According to DFT-r2SCAN, rhombohedral Al₈LaSc₃ [#160] has a volume-specific absorption cross-section σ_abs/V of a small sphere in H₂O (400–700 nm) of 13 μm²/μm³ and a volume-specific absorption cross-section σ_abs/V of a small sphere in H₂O (700–1350 nm) of 3.6 μm²/μm³.

At the r2SCAN+rVV10 level, 1T-niobium diselenide [#164] shows a N(EF) of 0.60 per eV per atom.